Calculated properties

hexagonal ZnS(10-10) [4H polytype] on top of cubic PbSe(111) by r²SCAN+rVV10 with HSE06 band edges (remark: this method missed its lab check) -> CBO (ZnS relative to PbSe) 1.41 eV
amorphous As18Te55Se27 by r2SCAN -> low-frequency dielectric constant 25.326
ScZr2Co (P4mm) by r²SCAN + spin-orbit coupling -> Sc orbital magnetic moment (spin quantization axis along a) -0.006 μ_B
VWO4 (Cmcm) by r²SCAN+U -> μ_0M_s 0.53 T
CaLaNi10 (Pmmm) by r²SCAN + spin-orbit coupling -> La orbital magnetic moment (spin quantization axis along a) -0.008 μ_B, orbital moment μ_L of La for b-axis magnetisation -0.008 μ_B
MoNi3Pt (P-1) by r2SCAN -> main component V_zz of the EFG tensor at Mo 2.85 ×10²¹ V/m², magnitude of C_Q(Mo) 1.52 MHz, highest-frequency Mo NQR line 0.432 MHz, main component V_zz of the EFG tensor at Pt 3.56 ×10²¹ V/m², EFG asymmetry parameter η at the Pt site 0.37
Cu2CdSiTe2S2 (Fmm2) by r2SCAN -> r.m.s. amplitude of vibration of silicon parallel to the a axis at 298 K 0.097 angstrom, √⟨u_b²⟩ of Si at 298 K 0.093 angstrom, √⟨u_c²⟩ of Si at 298 K 0.090 angstrom, r.m.s. amplitude of vibration of tellurium parallel to the a axis at 298 K 0.110 angstrom, √⟨u_b²⟩ of Te at 298 K 0.101 angstrom, √⟨u_c²⟩ of Te at 298 K 0.101 angstrom
CoBO3 (R-3c) by r²SCAN+U -> polaron effective mass m*_p (electron) 2.4 m₀, effective mass of the hole polaron 2.4 m₀
Pb2MnTeO6 (Fm-3m) by r²SCAN + spin-orbit coupling -> Mn orbital magnetic moment (spin quantization axis along c) 0.003 μ_B, Mn orbital magnetic moment (spin quantization axis along a) 0.003 μ_B
MnAuGa (Immm) by r2SCAN -> magnitude of C_Q(Au) 302 MHz, highest-frequency Au NQR line 154 MHz
Mn2PdO6 (C2/m) by r²SCAN+U+rVV10 -> antiferromagnetic transition temperature 46 K, T_CW 72 K, lowest spin-wave speed c_min 0.33 km s⁻¹
ScGe2TaO8 (I-4m2), hole carriers by HSE06 + spin-orbit coupling -> absolute Seebeck coefficient S(T = 900 K) at doping level N = 1e+18 cm⁻³ 870 uV/K, absolute Seebeck coefficient S(T = 900 K) at doping level N = 1e+19 cm⁻³ 672 uV/K, absolute Seebeck coefficient S(T = 900 K) at doping level N = 1e+20 cm⁻³ 474 uV/K, absolute Seebeck coefficient S(T = 900 K) at doping level N = 1e+21 cm⁻³ 277 uV/K
RbLiZn2O3 (P42/mnm), holes by r²SCAN + spin-orbit coupling -> (S²σ/τ)_max at T = 300 K 12 ×10¹⁰ W/(m K² s), (S²σ/τ)_max at T = 600 K 21 ×10¹⁰ W/(m K² s), (S²σ/τ)_max at T = 900 K 26 ×10¹⁰ W/(m K² s)
half-Heusler TiRhSb, hole carriers by HSE06 + spin-orbit coupling -> absolute Seebeck coefficient S(T = 300 K) at doping level N = 1e+18 cm⁻³ 592 uV/K, absolute Seebeck coefficient S(T = 300 K) at doping level N = 1e+19 cm⁻³ 395 uV/K, absolute Seebeck coefficient S(T = 300 K) at doping level N = 1e+20 cm⁻³ 210 uV/K, absolute Seebeck coefficient S(T = 300 K) at doping level N = 1e+21 cm⁻³ 76 uV/K
In3GaO6 (Ia-3), Co on Ga's site by r²SCAN with HSE06 band edges -> classical barrier for electron capture by multiphonon emission at a center of charge +1 0.31 eV, photoluminescence peak energy for radiative recombination of a conduction-band electron with the defect in charge state +1 0.83 eV
MgTi4SnC2 (P-6m2) by r2SCAN -> mean atoms-in-molecules (AIM) charge on C -2.28 e